1. amorphous ternary oxide containing indium and gallium in a mole ratio of 1 to 1, mean spectrum of 32 random O atoms, defect-free, 1 eV broadening, energy scale calibrated to ZnO's measured peak: LAK with a full core hole on r2SCAN geometries (remark: not checked against measurements; a learned potential made the glass) σ_peak (O K-edge absorption, 1st of 2 peaks) 0.89 Mb, O K-edge XAS peak cross-section (peak 2 of 2) 0.74 Mb
2. amorphous SiO2 with 4.1 OH per nm², carrying the product of O-H* + MoOF4 → O-MoOF3* + HF, reaction MoOF3* + H2 → MoHOF2* + HF, 1.45 nm² cell, gas at 10 Pa: transition-state theory on HSE06-D3(BJ)//r2SCAN+rVV10 (remark: not checked against measurements; one patch of a glass that a learned potential made; the slab has a lower form) Arrhenius parameter Ea for the rate constant from the adsorbed state at 250 °C 1.78 eV, log10(k/s⁻¹) from the adsorbed state at 250 °C -7.5, decadic logarithm of the reverse reaction rate constant, k in s⁻¹, at 250 °C 8.0, lg of the reactive collision probability at the surface at 250 °C -19.4
3. elementary step Ta(CH3)3Cl2(ads) + Al(ads) → Ta(CH3)3Cl(ads) + AlCl(ads) on the Al-terminated (110) surface of Al3Ta: RPBE//rev-vdW-DF2 (remark: an adsorbed state has a lower form, perhaps behind a barrier; the path may rise further; only an estimate, as no saddle converged) activation barrier with respect to the separately adsorbed reactants 0.44 eV
4. SiH2I* on Co/Si-terminated CoSi(100): rev-vdW-DF2 shortest Si-Co distance (adsorbate Si, surface Co) 2.24 angstrom, nearest-neighbor distance from adsorbate Si to surface Si 2.62 angstrom, shortest H-Co distance (adsorbate H, surface Co) 1.59 angstrom, shortest I-Co distance (adsorbate I, surface Co) 2.63 angstrom, shortest I-Si distance (adsorbate I, surface Si) 3.09 angstrom, d_max(Si-H) within the adsorbate 1.74 angstrom
5. NiSi2 (Fm-3m), freestanding nanowire (growth direction [100], diameter 0.86 nm), 24 atoms per repeat, as Ni8Si16: r2SCAN meta-GGA fractional coordination loss 1 − ⟨Z⟩/Z_bulk of the ideal cut (neighbors within 2.8 Å) 27 %, share of atoms with fewer nearest neighbours than in the bulk (ideal cut) 75 %
6. reaction Ru(CH2CHCH2)2(cod)* + O* → Ru(CH2CHCH2)2* + cyclo[CH(O)CH2CH2CHCHCH2CH2CH]* on Ru(0001), cod: 1,5-cyclooctadiene: r2SCAN+rVV10//rev-vdW-DF2 (remark: the same calculation in rev-vdW-DF2 missed its lab check; only an estimate, as no saddle converged) activation barrier with respect to the separately adsorbed reactants 2.08 eV
7. diamond cubic Si (Fd-3m), Be on Si's site, charge -1, spin 1/2, about C3v symmetry, nucleus: Si with 3 Si at 2.36 Å and 1 Be at 2.37 Å, with the most spin: DD-PBE0 on HSE06 geometries (remark: probably depends on the cell's size) N↑ − N↓ in the atom's Voronoi cell 0.155 electrons
8. amorphous InGaZnO4 of low density (5.53 g/cm³), O atom (neighbours Ga at 1.84 Å (which has 5 O), In at 2.10 Å (5 O), In at 2.15 Å (6 O)), defect-free, quenched sample 2, 1 eV broadening, energy scale calibrated to ZnO's measured peak: r2SCAN with a full core hole (remark: such values missed their lab check; a learned potential made the glass) O K-edge onset energy (σ = 0.25 Mb) 531.64 eV, O K-edge XAS centroid (528–548 eV) 538.59 eV, O K-edge NEXAFS peak position (1st of 5) 532.9 eV, E_peak (O K-edge XAS, 2nd of 5 peaks) 534.3 eV, O K-edge absorption peak energy (3rd of 5 peaks) 539.1 eV, E_peak (O K-edge XAS, peak 4 of 5) 543.4 eV
9. 2×1-reconstructed Si0.5Ge0.5(100) surface, one F per dimer atom, etch step (*Ge)(*GeF)(*Si)SiF → the surface without it + SiF2(g) (SiF2 leaving, with its neighbour's F), at a site where one Si atom starts bonded to F at 1.59, Si at 2.36, Ge at 2.39, Ge at 2.47 Å, 1.22 nm² cell: HSE06-D3(BJ)//r2SCAN+rVV10 (remark: r2SCAN+rVV10 missed its lab check on barriers; for the first to leave a perfect terrace; one random arrangement of the alloy; other bonds change too; the products lie above the transition state; the saddle covers only part of the step; the saddle may be that of another motion) largest cumulative energy rise from any state to a later one on the reaction and desorption pathway 3.36 eV
10. bare α-Al2O3(0001), ordered monolayer of the thiol C11H25NS (R-SH → RS* + H*, R = 11-aminoundecyl, H* on a surface anion): optB88-vdW on rev-vdW-DF2 geometries (remark: this kind of calculation missed its lab check) surface density that minimises the energy per adsorbed molecule (2.56, 3.41 and 5.11 compared) 5.11 molecules/nm²
11. fluorinated β-phase Ga2O3(010) with 11.6 F per square nanometre, reaction Ga* + 3 F* + 2 Si(CH3)3(OCH3)(g) → Ga vacancy + GaF(OCH3)2(g) + 2 SiF(CH3)3(g) at a top Ga atom (originally bonded to 3 F and 2 O), 1.37 nm² cell: rev-vdW-DF2//r2SCAN+rVV10 (remark: r2SCAN+rVV10 missed its lab check on which materials etch; the surface is metastable, as it has a lower form) total reaction energy per atom removed 3.39 eV
12. gas-phase reaction Nb(NEtMe)5 + NH3 → Nb(NH2)(NEtMe)4 + HNEtMe: r2SCAN-D4//PBE0-D3(BJ) (remark: not checked against measurements) reaction enthalpy at 298 K -2.4 kJ/mol